First-principles data

We ran r2SCAN+D3(BJ) on NbBS (R-3m) (on the lattice of NbBSe) and found that its lowest optical phonon at the zone centre (negative if imaginary) is 133.1 cm⁻¹.
When YPtAuAg (I-4m2) (+1% uniaxial strain along [001], other dimensions held) is calculated with PET-OMat-S (machine-learned potential), the lowest optical phonon at the zone centre (negative if imaginary) is 85.32 cm⁻¹.
When Mo3Ir (Pm-3n) (-1% uniaxial strain along [111]) is calculated with PBEsol, the lowest optical phonon at the zone centre (negative if imaginary) is 88.82 cm⁻¹.
We ran PET-MAD-S 1.6 (machine-learned potential) on BaLaPd2P2 (P-3m1) (at 6 GPa) and found that its lowest optical phonon at the zone centre (negative if imaginary) is 86.00 cm⁻¹.
We ran SevenNet-0 (machine-learned potential) on PbInFeF6 (P3m1) and found that its lowest optical phonon at the zone centre (negative if imaginary) is -73.94 cm⁻¹.
We ran PBEsol on Ba2ReH7 (Cm) (-1.6% biaxial strain in the (001) plane) and found that its lowest optical phonon at the zone centre (negative if imaginary) is 78.07 cm⁻¹, its mean electronic relative permittivity is 4.729 and its long-wavelength refractive index (mean over directions) is 2.175.
We ran optB86b-vdW on skippenite (Bi2Se2Te) (R-3m) and found that its lowest optical phonon at the zone centre (negative if imaginary) is 43.18 cm⁻¹.
We ran MACE-MPA-0 (machine-learned potential) on Mg6InSn (P-6m2) and found that its lowest optical phonon at the zone centre (negative if imaginary) is 68.77 cm⁻¹.
When TiV3CN3 (Pm-3m) is calculated with SevenNet-l3i5 (machine-learned potential), the lowest optical phonon at the zone centre (negative if imaginary) is -125.3 cm⁻¹.
We ran PBEsol on ScGaSe2O6F2 (Pm) and found that its lowest optical phonon at the zone centre (negative if imaginary) is 43.82 cm⁻¹, its mean electronic relative permittivity is 3.605 and its long-wavelength refractive index (mean over directions) is 1.899.
We ran r2SCAN on KCdP (P63/mmc) and found that its lowest optical phonon at the zone centre (negative if imaginary) is 48.84 cm⁻¹, its mean lattice thermal conductivity at 300 K is 3.003 W/(m K), its lattice thermal conductivity along the c axis at 300 K is 1.274 W/(m K) and its mean lattice thermal conductivity at 300 K with a single isotope of each element is 3.068 W/(m K).
We ran MACE-MPA-0 (machine-learned potential) on Ga3AlPAs3 (R3m) (at 4 GPa) and found that its lowest optical phonon at the zone centre (negative if imaginary) is 50.53 cm⁻¹.